DFT results

| Crystal | Space group | System | Functional | Remark | Result |
|---|---|---|---|---|---|
| Pb5InFe6 | #44 | - | PET-OMat-S (machine-learned potential) | - | energy of formation 0.30 eV per atom |
| Hf3SrBaS8 | #8 | - | r2SCAN meta-GGA | without LO-TO splitting | top optical phonon 358 cm⁻¹ |
| Pt3CaSr2Si6 | #12 | - | DFT-LDA | - | volume 19.3 Å³ per atom |
| Al3Cu2 | #164 | +2% uniaxial strain along [11-20], other dimensions held | EAM (force field) | - | energy relative to the unstrained cell 6.531 meV/atom; uniaxial stress, positive in tension 7.538 GPa |